1. ordered GeSe₀.₇₅S₀.₂₅ [#2]: r2SCAN+D4 E_f -0.2 eV atom⁻¹
2. Ta2NiSe5 [Cmcm]: r2SCAN+rVV10 atomic volume 22 Å^3/atom
3. NiGe64 [R-3m]: r²SCAN G-modulus 53 GPa, tensile modulus 128 GPa
4. TiW2Re [F-43m]: r²SCAN E_f -0.2 eV atom⁻¹
5. CaY2Te4 [P2/m], neutral Te vacancy: r2SCAN+rVV10 (remark: unsure) total magnetic moment difference (cell with one vacancy minus perfect cell) 0.00 μB
6. Au₄LaZn₆(202̄1) surface [#187]: r²SCAN surface energy per unit area 1.0 J/m²
7. AuGa₅Te₈ [#111]: r2SCAN+rVV10 net magnetic moment μ 0.0 μB per atom
8. Cu₃Pd₂ [#166]: r²SCAN atomic volume 13 Å^3/atom
9. ZnGaPS [R3m], Ge on P's site: the study of a defect (r2SCAN, against HSE06's band edges, with one trapped carrier's self-interaction removed) mid-gap defect formation energy in the most favourable chemical-potential limit 0.55 eV
10. O₂Ti₅ [#15]: r²SCAN net magnetic moment μ 0.0 μB per atom
11. Al₁₆Pd₇Zr₆ [#225]: r²SCAN net magnetic moment μ 0.0 μB per atom
12. FeB-type TiSi [Pnma]: LDA B_0 164 GPa
13. Ge₂LuRh [#71]: r2SCAN+rVV10 E_f -0.8 eV atom⁻¹
14. AlHf₄Re₃(111) surface [#47]: r²SCAN surface energy per unit area 2.4 J/m²
15. O₃PrSc(121) surface [#62]: r²SCAN surface energy per unit area 1.3 J/m²
16. Ni₂Si₂Tb [#139]: r²SCAN E_f -0.9 eV atom⁻¹
17. Zr2TiN3 [Immm]: r²SCAN E_f -1.9 eV atom⁻¹
18. C₂CrTi [#166]: r2SCAN+rVV10 B_0 264 GPa
19. Sr3Ag3Cd2 [Cmcm], neutral Sr vacancy: r²SCAN total magnetic moment difference (cell with one vacancy minus perfect cell) 0.00 μB
20. DyZnPO [R-3m]: HSE06 atomic volume 16 Å^3/atom
21. Hf₂MoO₆ [#2]: r2SCAN+U D_calc 9.06 g/cm³, formation energy with respect to competing phases 76 meV per atom
22. cubic Br₃CsSn [#221]: r2SCAN+rVV10 B_0 24 GPa
23. IrMg₃O₆ [#146]: r²SCAN (remark: the magnetic order is undecided) maximum local moment m_max 1.14 μB, net magnetization 0.00 T
24. Fe₂Ga₃Mn₄ [#164]: r²SCAN D_calc 7.34 g/cm³, formation energy with respect to competing phases 52 meV per atom, cohesive energy E_c 3.55 eV atom⁻¹, Fermi-level density of states 0.57 per eV per atom